First-principles data

HSE06 on r2SCAN geometries run on a-InGaZnO4 at a low density of 5.53 g/cm³, O atom (bonded to 1 In, 2 Ga and 1 Zn; 3.34 Å from the defect) at interstitial H (charge +1; as a hydroxyl; nearest metals Ga at 2.3 Å, Zn at 2.6 Å, Zn at 2.7 Å, Ga at 2.9 Å and In at 3.1 Å) (remark: such values missed their lab check; a learned potential made the glass) finished: NQCC C_Q for ¹⁷O = 3.01 MHz